Within RPBE-D3//r2SCAN+rVV10, HfI4 on α-quartz SiO2(0001) with 9.7 geminal silanols per nm² (coverage 0.70 per nm², intact) (remark: the same calculation in r2SCAN+rVV10 missed its lab check) is found to have an adsorption energy (negative if bound) of -0.67 eV.